DFT results

HSE run on monoclinic copper gallium aluminum oxide Cu2GaAlO4 (C2/m) finished: formation energy from the elements = -1.80 eV per atom